When VMoGe4 (space group C2/m) is calculated with r²SCAN, the V/N is 14.8 Å^3/atom. When ordered Mg0.5Zn0.5BeS2 (space group #111) (+2% biaxial strain in the (001) plane) is calculated with SOGGA, the softest optical mode frequency at q = 0 (negative if unstable) is 109.4 1/cm. When Ba2Zn2AsSbF2 (space group P4mm) (-1.5% uniaxial strain along [100], other dimensions held) is calculated with HSE, the calculated band gap is 0.53 eV. When MgCd3SeTeS2 (space group Amm2) is calculated with HSE, the maximum phonon frequency at Γ (simulation cell) is 333.4 1/cm and the MgCd3SeTe3–MgCd3SeS3 mixing energy (Amm2 endmembers as reference) is 27.64 meV/atom. When Al6Ga2Ni (space group #189) is calculated with PET-OMat-S (machine-learned potential), the heat of formation is -0.17 eV per atom. When Ga2InP3 (space group #119) (+3% biaxial strain in the (001) plane) is calculated with r²SCAN, the a-axis length is 4.070 angstrom, the lattice parameter c is 16.41 angstrom, the volumetric mass density is 4.244 g/cm3, the average nearest-neighbor distance is 2.430 angstrom, the d_min(Ga–first shell) is 2.406 angstrom and the first-shell Ga bond distance (max.) is 2.412 angstrom. When PtIr2Cu3 (space group P-6m2) is calculated with GGA-PBEsol, the incompressibility is 253 GPa. We ran PET-OMat-S (machine-learned potential) on ZnAu4Ge2 (space group #123) and found that its V/N is 18.8 Å^3/atom. We ran HSE on WPtAg (space group P4/nmm) (+1.2% biaxial strain in the (001) plane) and found that its calculated band gap is 0.00 eV. When Y3SbTe2 (space group #164) is calculated with r²SCAN, the N(E) within ~0.2 eV of E_F is 0.482 states/eV per atom, the orientationally averaged unscreened plasma frequency is 4.829 eV, the basal-plane Drude plasma energy ħω_p is 4.865 eV, the unscreened plasma frequency along c is 4.755 eV, the mean ρ_0 × λ over crystal directions is 16.18 10⁻¹⁶ Ω m² and the resistivity–mean free path product in the basal plane is 15.94 10⁻¹⁶ Ω m². Measurements on Rh (Fm-3m) at ambient pressure find a band gap of 0 eV (a metal, no gap). We ran r2SCAN+rVV10 on hexagonal close-packed Rh (at 12 GPa) and found that its calculated band gap is 0.00 eV. We ran HSE06+D3(BJ) on Pt2ZrSe6 (space group #164) and found that its V/N is 20.8 Å^3/atom. We ran GGA-PBEsol on Al8RhTi2 (space group #123) and found that its V/N is 15.7 Å^3/atom. We ran GW (G0W0 from r2SCAN) on ordered ZnS0.8Te0.2 (space group #156) and found that its calculated E_g^dir is 1.445 eV. We ran HSE on SnIn2CdAs4 (space group #121) and found that its calculated band gap is 0.31 eV. When Au5Ba (space group #216) is calculated with LDA, the N(E) within ~0.2 eV of E_F is 0.431 states/eV per atom. When In2CuLiTeSe3 (space group #8) is calculated with HSE, the volumetric mass density is 5.129 g/cm3, the average nearest-neighbor distance is 2.524 angstrom, the a-axis length is 8.387 angstrom, the b is 8.526 angstrom, the lattice parameter c is 7.301 angstrom and the β (conventional cell) is 124.5 degrees. When TlMgKF4 (space group #107) is calculated with optB88-vdW, the electron effective mass is 0.61 m_0. When unstrained MgSiN2 (Pna21) is measured, the band gap is 5.6 eV (X-ray emission and absorption). When MgSiN2 (space group #156) (on the lattice of MgGeN2) is calculated with LDA, the calculated band gap is 1.30 eV. We ran LDA on Cu2BeI4 (space group #121) and found that its V/N is 27.3 Å^3/atom. We ran HSE on ordered In0.8Al0.2N (space group #119) and found that its calculated E_g^dir is 1.062 eV. When CuLiAuPSe4 (space group #82) is calculated with r²SCAN (remark: doubtful: the cell and its end members may not have kept one structure), the AuCu2PSe4–AuLi2PSe4 mixing energy (I-42m endmembers as reference) is -0.384 meV/atom. We ran PET-OMAD-S+D3(BJ) (machine-learned potential) on AlSCl (space group P3m1) and found that its V/N is 22.0 Å^3/atom. We ran PET-OMat-S (machine-learned potential) on Zr5SiN8 (space group #166) and found that its incompressibility is 193 GPa. When Zn2C (space group #194) is calculated with r2SCAN+SOC, the N(E) within ~0.2 eV of E_F is 0.337 states/eV per atom. We ran r2SCAN-L on delta-Pd2Al3 (space group P-3m1) and found that its V/N is 16.0 Å^3/atom. We ran r2SCAN+rVV10 on VNbMgO2F8 (space group #8) (+3.6% uniaxial strain along [100]) and found that its energy relative to the unstrained structure is 2.659 meV/atom and its axial stress under uniaxial loading (tensile positive) is 1.613 GPa. When PbSn2GeSe8 (space group #10) (+4.5% shear strain between [100] and [010]) is calculated with HSE03, the calculated band gap is 0.00 eV. When ordered Ta2.5Nb0.5Ru (space group #139) is calculated with HISS, the calculated band gap is 0.00 eV. When IrSbTe (space group #198) is calculated with LAK, the V/N is 23.3 Å^3/atom. We ran r²SCAN on ferroelectric LiNbO3 (space group R3c) (+3.6% shear strain between [0001] and [1-100]) and found that its energy relative to the unstrained structure is 2.522 meV/atom and its shearing stress (τ) is 2.130 GPa. When Al2Ti6C (space group #123) is calculated with HSE, the incompressibility is 144 GPa.